- LiAg₂Al (Fm3̄m): r2SCAN meta-GGA spin polarization P of the electric current (P < 0 for minority spin) 0.00 %, minimum plasma frequency over all directions 8.57 eV, largest principal value of the plasma frequency tensor 8.57 eV, resistivity scaling figure of merit ρ_0 × λ 8.8 10⁻¹⁶ Ω m², ρ × λ (best axis) 8.8 10⁻¹⁶ Ω m², resistivity × electron MFP, worst axis 8.8 10⁻¹⁶ Ω m²